Calculated properties

C7H10I2N2OSe (P-1) by r²SCAN+rVV10 shifted to the HSE06 gap -> calculated absorption onset energy minus bandgap 0.15 eV, threshold energy for direct absorption of 10 per micrometer 3.37 eV, direct optical absorption coefficient α at λ = 589 nm 0.00 per μm, limiting efficiency of a 0.5-micrometre-thick solar cell based on the direct absorption spectrum 3.9 %
Sr2PI (R-3m) by r²SCAN+rVV10 shifted to the HSE06 gap -> calculated absorption onset energy minus bandgap 0.13 eV, threshold energy for direct absorption of 10 per micrometer 2.85 eV, direct optical absorption coefficient α at λ = 589 nm 0.00 per μm, limiting efficiency of a 0.5-micrometre-thick solar cell based on the direct absorption spectrum 13.5 %
Cs4PoSe (P4/mmm) by r²SCAN+rVV10 shifted to the HSE06 gap -> calculated absorption onset energy minus bandgap 0.53 eV, threshold energy for direct absorption of 10 per micrometer 3.24 eV, direct optical absorption coefficient α at λ = 589 nm 0.00 per μm, limiting efficiency of a 0.5-micrometre-thick solar cell based on the direct absorption spectrum 7.3 %
HgPoI (C2/m) by r²SCAN+rVV10 shifted to the HSE06 gap -> calculated absorption onset energy minus bandgap 0.28 eV, threshold energy for direct absorption of 10 per micrometer 1.74 eV, direct optical absorption coefficient α at λ = 589 nm 15 per μm, limiting efficiency of a 0.5-micrometre-thick solar cell based on the direct absorption spectrum 19.7 %
Ba₂AmB₆O₁₂ (R-3) by r²SCAN shifted to the HSE06 gap -> calculated absorption onset energy minus bandgap 0.97 eV, threshold energy for direct absorption of 10 per micrometer 3.05 eV, direct optical absorption coefficient α at λ = 589 nm 0.54 per μm, limiting efficiency of a 0.5-micrometre-thick solar cell based on the direct absorption spectrum 14.3 %
ordered CuAlTe₀.₅S₁.₅ (C2) by r²SCAN shifted to the HSE06 gap -> calculated absorption onset energy minus bandgap 0.20 eV, threshold energy for direct absorption of 10 per micrometer 3.65 eV, direct optical absorption coefficient α at λ = 589 nm 0.00 per μm, limiting efficiency of a 0.5-micrometre-thick solar cell based on the direct absorption spectrum 10.4 %
TlMnFe₂Cl₈ (P1) by r²SCAN+U+rVV10 shifted to the HSE06 gap -> calculated absorption onset energy minus bandgap 0.20 eV, threshold energy for direct absorption of 10 per micrometer 2.75 eV, direct optical absorption coefficient α at λ = 589 nm 0.00 per μm, limiting efficiency of a 0.5-micrometre-thick solar cell based on the direct absorption spectrum 16.0 %
Cs₂Pt₃Se₄ (Fmmm) by r²SCAN+rVV10 shifted to the HSE06 gap -> calculated absorption onset energy minus bandgap 0.15 eV, threshold energy for direct absorption of 10 per micrometer 2.74 eV, direct optical absorption coefficient α at λ = 589 nm 0.00 per μm, limiting efficiency of a 0.5-micrometre-thick solar cell based on the direct absorption spectrum 14.5 %